At the r2SCAN+rVV10 level, C14H10CuN6O4 (Cc) shows a mh at 2° to [001] of 1.0 m₀, a m* of holes at 2° from the normal to (100) of 26 m₀ and an effective hole mass parallel to b of 32 m₀.

At the r2SCAN+U level, CsMo3O9 (C2/m) shows an effective hole mass parallel to b of 0.38 m₀ and an effective mass of holes in the c direction of 4.9 m₀.